First-principles data

With r2SCAN meta-GGA, we obtain for the (001) facet of Ta₃Si₂ (I4̄2m, tetragonal) a specific surface energy of 2.24 J m⁻².

Calculations on the (010) surface of Lu3As5O12 (P1) with r2SCAN meta-GGA (remark: may be polar) yield a specific surface energy of 0.83 J m⁻².

With r2SCAN+rVV10, we obtain for the (111) surface of Au3VTe4 (P-43m) (remark: may be polar) a specific surface energy of 0.45 J m⁻².

Calculations on the (112̄) facet of Nb₂Hf₄KN₉ (C2, monoclinic) with r2SCAN meta-GGA yield a specific surface energy of 1.41 J m⁻².

With r2SCAN meta-GGA, we obtain for the (112) facet of Cu₂BaSi₂ (I4/mmm, tetragonal) a specific surface energy of 0.69 J m⁻².

Calculations on the (023) facet of GaHf₄C₂ (Cmcm, orthorhombic) with r2SCAN meta-GGA yield a specific surface energy of 2.15 J m⁻².

Calculations on the (021) surface of VSbO5 (P212121) with r2SCAN meta-GGA yield a specific surface energy of 0.87 J m⁻².

With r2SCAN meta-GGA, we obtain for the (102) facet of Al₂Ga₄AuAg₂Li₃O₁₂ (C2/m, monoclinic) a specific surface energy of 1.29 J m⁻².